At the PBEsol level, Ta8AlGaGe2 (P422, #89) shows a volume of 16.5 Å^3/atom.
According to r2SCAN+D3(BJ), ScIn3O4Cl2Br2 (Fmm2, #42) has a volume of 20.2 Å^3/atom.